{"compound": "aniline adsorbed on bare anatase TiO2(101)", "system": "molecular adsorption, coverage 0.86 nm⁻²", "method": "HSE06-D3//r2SCAN+rVV10", "adsorption energy, defined as E(adsorbate/surface) − E(surface) − E(free adsorbate) [eV]": -1.58}
{"compound": "c-Si", "system": "silicon vacancies, charge state +2", "method": "PBEsol (partly with r2SCAN force constants) + T-matrix", "remark": "not checked against measurements; the change in the bonds probably reaches beyond the atoms calculated; from a small supercell, whose images affect the defect strongly; a lower structure may have been missed; this charge state may not be the stable one; rough, as an atom is too loosely held to be harmonic; sensitive to a small gap between the defect's levels", "frequency of resonant phonon scattering [THz]": 1.9}
{"compound": "amorphous 3:1:1 indium-gallium-zinc oxide", "system": "O atom (bonded to 3 In and 1 Zn at 2.09 to 2.23 Å), sample 4, generated by quenching, no defect introduced", "method": "LAK on r2SCAN geometries", "remark": "such values missed their lab check; a learned potential made the glass", "¹⁷O quadrupolar coupling constant C_Q [MHz]": 3.57}
{"compound": "gaseous RuCl2(NH2)⁻", "system": "triplet, anion of: amidodichlororuthenium", "method": "B2GP-PLYP-D3(BJ)//ωB97X-D3(BJ)", "ΔEel(triplet → quintet) [eV]": 0.18}
{"compound": "reaction AlH2(Cp)* → AlH(Cp)* + H* on Al-terminated γ-TiAl(110)", "method": "r2SCAN+rVV10//rev-vdW-DF2", "remark": "the same calculation in rev-vdW-DF2 missed its lab check; the saddle has no imaginary mode on a rigid slab; the path may not begin at the reactant's pose; the slab's lower magnetic state isn't used", "transition-state level on the energy profile, with the gas-phase reactant as zero [eV]": -2.23}
{"compound": "InGaZnO4 in a low-density amorphous state at 5.53 g/cm³", "system": "O atom (neighbours Ga at 1.82 Å (which has 4 O), Zn at 1.99 Å (5 O), In at 2.09 Å (5 O); 2.48 Å from the defect) at an O vacancy holding one H (charge +1; as H on metal; the missing O was bonded to 1 In and 2 Ga; nearest metals Ga at 1.7 Å, In at 2.2 Å, Ga at 2.5 Å, Zn at 3.0 Å and Ga at 3.5 Å)", "method": "LAK ΔSCF on r2SCAN geometries", "remark": "not checked against measurements; a learned potential made the glass; without the cell's charged background, about 0.2 eV higher per unit of positive charge", "O 1s core-level shift (CLS) from the mean O binding energy in the pristine film [eV]": 0.29}
{"compound": "amorphous 3:1:2 indium-gallium-zinc oxide", "system": "O atom (neighbours Ga at 1.82 Å (which has 4 O), Ga at 1.90 Å (5 O), In at 2.40 Å (6 O), In at 2.45 Å (4 O); 2.19 Å from the defect) at an O vacancy (charge +1; the missing O was bonded to 2 In, 1 Ga and 1 Zn; nearest metals In at 1.7 Å, In at 1.9 Å, Ga at 2.2 Å, Zn at 3.0 Å and Ga at 3.4 Å)", "method": "HSE06 on r2SCAN geometries", "remark": "not checked against measurements; a learned potential made the glass; it may ionize in a larger cell; this form is never the stable one in HSE06", "¹⁷O isotropic hyperfine coupling constant [MHz]": -79.0, "principal ¹⁷O HFCC (smallest in magnitude) [MHz]": -64.0, "intermediate-magnitude principal component of the oxygen-17 hyperfine interaction [MHz]": -65.0, "largest-magnitude principal value of the ¹⁷O hyperfine tensor [MHz]": -109}
{"compound": "α-cristobalite SiO2(101) with 4.9 single silanols per nm²", "system": "etch step (*O)Si(OH)3 + H2O(g) → *OH + Si(OH)4(g) (H2O breaking the last Si-O back bond, with a neighbouring group of the surface as the proton's relay; once the site has reacted with 2 H2O), 1.63 nm² cell", "method": "transition-state theory on rev-vdW-DF2//r2SCAN+rVV10", "remark": "r2SCAN+rVV10 missed its lab check on barriers", "log10 of the reaction rate per free site in s⁻¹ from the gas phase at 1 Torr and 25 °C": -12.4, "log10 of the reaction rate per free site in s⁻¹ from the gas phase at 1 Torr and 250 °C": -6.8, "log10 of the reaction rate per free site in s⁻¹ from the gas phase at 1 Torr and 600 °C": -3.7, "log10 of the rate constant in s⁻¹ for passage from the adsorbed state through the TS at 25 °C": -12.2, "log10 of the rate constant in s⁻¹ for passage from the adsorbed state through the TS at 250 °C": -1.9, "log10 of the rate constant in s⁻¹ for passage from the adsorbed state through the TS at 600 °C": 3.5}
{"compound": "amorphous In-Ga oxide (In:Ga = 1:2)", "system": "O atom (bonded to 1 In and 2 Ga; 3.67 Å from the defect) at interstitial H (charge -1; as H on metal; nearest metals In at 1.8 Å, In at 2.0 Å, Ga at 2.8 Å, In at 3.0 Å and In at 3.6 Å)", "method": "HSE06 on r2SCAN geometries", "remark": "such values missed their lab check; a learned potential made the glass; usually not the lowest form at this charge; includes a lasting rearrangement of the glass", "¹⁷O quadrupolar coupling constant C_Q [MHz]": 6.50}
{"compound": "H-decorated MoS2 single layer, 2.9 H adatoms per nm²", "system": "1.40 nm² surface cell", "method": "r2SCAN+rVV10", "remark": "from a provisional projection", "mean ICOHP per H-Mo bond, added H with 3 Mo neighbors [eV]": -1.79, "average covalent bond order ICOBI between H and Mo for newly added H bonded to 3 Mo": 0.25}
{"compound": "reaction SnCl3(NSi2H6)(g) + e⁻ → SnCl2(NSi2H6)⁻(g) + Cl(g)", "method": "B2GP-PLYP-D3(BJ)//ωB97X-D3(BJ)", "remark": "not checked against measurements", "thermochemical threshold Eth(0 K) [eV]": -0.33}
{"compound": "the gas-phase dissociative electron attachment e⁻ + Cu(acac)(NH3) → Cu(NH3)⁻ + acac", "system": "acac: acetylacetonato", "method": "PBE0-D3(BJ)//ωB97X-D3(BJ)", "remark": "not checked against measurements", "thermochemical threshold Eth(0 K) [eV]": 3.55}
{"compound": "Hf(NMe2)4 adsorbed on bare TiN(100)", "system": "coverage 0.86 per nm², intact", "method": "r2SCAN+rVV10", "remark": "this method missed its lab check", "adsorption energy, defined as E(adsorbate/surface) − E(surface) − E(free adsorbate) [eV]": -3.03}
{"compound": "indium vacancy with 2 incorporated hydrogen atoms near the interface of amorphous HfO2 on amorphous In3GaZn2O8", "system": "within non-crystalline In3GaZn2O8, 3.2 Å from interface no. 1", "method": "hybrid DFT (HSE06)", "remark": "one site in one model; not checked against measurements", "EB (bound if positive) relative to 2 separate interstitial H atoms at 6.3 Å in a-In3GaZn2O8, for EF = E_midgap(a-In3GaZn2O8) [eV]": 0.91, "dissociation energy into 2 separate interstitial H atoms 6.3 Å into amorphous In3GaZn2O8 (positive if bound), Fermi level at the conduction band minimum of amorphous In3GaZn2O8 [eV]": 2.12}
{"compound": "pristine wurtzite ZnO(10-10)", "system": "reaction Zn* + GeCl4(g) → [1 Ge in Zn's place, with 2 Cl adsorbed]* + ZnCl2(g) at a top Zn atom (originally bonded to 3 O), 1.34 nm² surface cell", "method": "ωB97M-V//r2SCAN+rVV10", "remark": "not checked against measurements", "ΔE_conv [eV]": -1.96}
{"compound": "lanthanum-substituted tetragonal ZrO2 (P42/nmc) with a cation doping level of 6.25%, a compensating vacancy concentration of 1.56% of O sites and sequential dopant filling of adjacent cation layers parallel to (010) of the ferroelectric phase", "system": "relaxed lattice, Zr30La2O63 simulation cell", "method": "r2SCAN+rVV10", "remark": "this method missed its lab check", "relative energy with respect to the ferroelectric Pca2_1 phase [meV per formula unit]": 8.2}